First-principles data

According to r²SCAN, rhombohedral PtAgB [R-3m] has a real part of the dielectric function at 633 nm of 1.0 and an ε2 at 633 nm of 24.
At the HSE06 level, monoclinic NaBa2AcTe4 [P2/m] shows a theoretical band gap Eg of 1.78 eV.
At the r²SCAN level, monoclinic LiTaSiO5 [P2_1/c] shows a mean atoms-in-molecules (AIM) charge on Li of 0.91 e, a mean atoms-in-molecules (AIM) charge on Ta of 3.12 e, a mean atoms-in-molecules (AIM) charge on Si of 3.33 e and a mean atoms-in-molecules (AIM) charge on O of -1.47 e.
At the r2SCAN+rVV10 level, orthorhombic Sm2Te2S [Cmcm] shows a ΔHf of -1.95 eV per atom.
At the r²SCAN level, monoclinic UMoO6 [P2_1/c] shows a ratio of bulk to shear moduli (K/G) of 0.94, a vl of 2.87 km/s, a shear wave velocity of 1.90 km/s, an average acoustic velocity of 2.08 km/s, a ΘD of 243 K and a lower limit of lattice thermal conductivity of 0.57 W m-1 K-1.
At the HSE06 level, CsTlSiSeS2 [C2/m] shows a theoretical band gap Eg of 3.11 eV.
At the r²SCAN level, monoclinic Pd2Pt3Au [C2/m] shows a real part of the dielectric function at 633 nm of -19 and an ε2 at 633 nm of 19.
At the r2SCAN+rVV10 level, GeAs2 [Pbam] shows a barycentre of the filled part of the As 4p band referenced to the valence band edge Ev of -3.14 eV.